First-principles data

When gas-phase dissociative attachment (e + MoH(CO) → CO + MoH⁻) is calculated with CCSD(T)//ωB97X-D3(BJ) (remark: not checked against measurements; a ground state's spin is unsure; spin-contaminated), the reaction threshold energy from thermochemistry at 0 K is 0.27 eV.
We ran r2SCAN-D4//ωB97X-D3(BJ) on gas-phase dissociative attachment (e + Rh(CO)₃ → CO + Rh(CO)₂⁻) (remark: not checked against measurements) and found that its reaction threshold energy from thermochemistry at 0 K is -0.63 eV.